Calculated properties

formula, space group, theory, result, experimental value
ilmenite-type MnGeO3, R-3, r2SCAN+U, density 5.57 g/cm³; energy above competing phases -27 meV/atom, "MnGeO3 (orthopyroxene, Pbca): density = 4.777 g/cm³ (calculated from lattice constants, X-ray diffraction)"
CsTaB2O6, P-1, r2SCAN meta-GGA, density 4.99 g/cm³; cohesive energy 6.55 eV/atom, -
NaMnRuBr6, P312, r2SCAN+U+rVV10, density 4.51 g/cm³; energy above competing phases 42 meV/atom, -
Cd2CrVO6, P21/c, r2SCAN+U, formation energy -1.93 eV per atom, -